V2B3 on c-BN(001) by r2SCAN meta-GGA → γ_int 5.28 J m-2
P-3m1 SiTe2(01-11) on I4/mmm BaO2(001) by r2SCAN+rVV10 with HSE06 band edges (remark: this method failed a lab check: a barrier's change between two metals on one substrate) → Schottky barrier Φn 2.87 eV, Schottky barrier Φp 0.99 eV
F-43m InAs(110) on I-42d AgAlTe2(110) by r2SCAN+rVV10 with dielectric-dependent hybrid r2SCAN band edges (remark: not checked against measurements) → valence band step from the substrate to the film 0.31 eV, conduction band step from the substrate to the film -1.69 eV
substitutional Sc on the Ga or In site at the In0.25Ga0.75As/GaAs(001) heterointerface, 1.56×10¹⁴ per cm² by HSE06 hybrid DFT → ΔE (substituting for Ga in bulk GaAs, relative to the main interface site) 0.26 eV, site energy when replacing gallium in the second atomic layer of In0.25Ga0.75As, with the main interface site taken as zero 0.00 eV, ΔE (substituting for Ga in bulk In0.25Ga0.75As, relative to the main interface site) -0.05 eV